First-principles data

Compound	Case	Theory	Remark	NQCC C_Q for ¹⁷O [MHz]
amorphous InGaZnO4 of low density (5.24 g/cm³)	O atom (bonded to 1 In and 2 Zn; to 1 In and 3 Zn without the defect; 3.91 Å from the defect) at interstitial H (charge +1; as a hydroxyl; nearest metals Zn at 2.4 Å, Zn at 2.4 Å, In at 2.7 Å, In at 2.7 Å and In at 2.7 Å)	LAK on r2SCAN geometries	such values missed their lab check; a learned potential made the glass	3.86